CsRbPdBr3Cl3 (space group C2, No. 5) by LDA (remark: doubtful: it includes the strain energy of another functional's geometry) -> energy of mixing from CsRbPdCl6 and CsRbPdBr6 in the F-43m structure 4.362 meV/atom